Computed values

Crystal	System	Method	Remark	Ground-state partial charge on Cu from Bader analysis [e]	Final-state Bader charge of Cu, including the core-hole charge [e]
adsorbate-free Cu (111) facet	surface Cu atom (bonded to H and 9 Cu; level with the adsorbate-free surface's top heavy atom; one of 3 alike) beside the adsorbed product of the step NH3 → NH2* + H* (NH3 dissociates at a bond to H), coverage 1.14 per nm²	r2SCAN on r2SCAN+rVV10 geometries	the product may have lower forms	0.07	0.56